DFT results

At the r²SCAN level, the (101) surface of K2HgCl4·H2O [Pbam] (ending in K over KH, from the bulk band edges) shows an ionization energy of 6.42 eV. According to HSE, the (0 1 -1) surface plane of alpha-yttrium disilicate (3 O termination above O, from the bulk band edges) has an E<sub>vac</sub> − E<sub>CBM</sub> of 1.92 eV. At the r²SCAN level, the (1 1 0) surface plane of Pr<sub>3</sub>Tl<sub>5</sub> [Cmcm] (Tl termination above Pr) shows a surface relaxation Δz of the outer Tl atoms (relative to the slab center, outward positive) of -0.24 Å. At the HSE level, the point defect O<sub>i</sub> in Y<sub>3</sub>InO<sub>6</sub> [R-3] shows a charge-state transition level (2+/+) referenced to the VBM of 0.31 eV, a charge-state transition level (2+/+) under the CBM of 4.89 eV, a charge-state transition level (+/0) referenced to the VBM of 0.53 eV, a charge-state transition level (+/0) under the CBM of 4.67 eV, a charge-state transition level (0/2-) referenced to the VBM of 2.52 eV and a charge-state transition level (0/2-) under the CBM of 2.68 eV.